Formula & System & Method & Remark & Reaction energy of the ligand's uptake [eV] \\
\hline
non-crystalline HfF4 & reaction Hf* + F* + H(Me2amd)(g) → Hf(Me2amd)* + HF(g) (Me2amd = N,N'-dimethylacetamidinate) at a top Hf atom (originally bonded to 6 F), 1.39 nm² cell & rev-vdW-DF2//r2SCAN+rVV10 & not checked against measurements; one site of one small amorphous model & -0.42 \\